compound, space group, case, theory, strain energy Es [meV/atom], ⟨σ∥⟩ (tension positive) [GPa]
CsAu, Pm-3m, "+1% biaxial strain in the (001) plane, other dimensions held", DFT (PBEsol), 0.385, 0.326